First-principles data

Pd on Si's site in 4H-SiC (space group P63mc) (on the hexagonal site of Si, net spin 3 μB at charge -1 and 2 μB at charge -2) was studied in r2SCAN (remark: such values missed their lab check), where its lattice relaxation energy in charge state -1, starting from the relaxed structure of charge state -2 equals 0.24 eV, its Huang–Rhys factor in charge state -1, starting from the geometry of charge state -2 equals 3.3, its effective vibrational quantum ħΩ at charge -1 along the generalized coordinate Q between charge states -1 and -2 equals 58 meV, its lattice relaxation energy in charge state -2, starting from the relaxed structure of charge state -1 equals 0.24 eV, its Huang–Rhys factor in charge state -2, starting from the geometry of charge state -1 equals 3.3 and its effective vibrational quantum ħΩ at charge -2 along the generalized coordinate Q between charge states -1 and -2 equals 59 meV.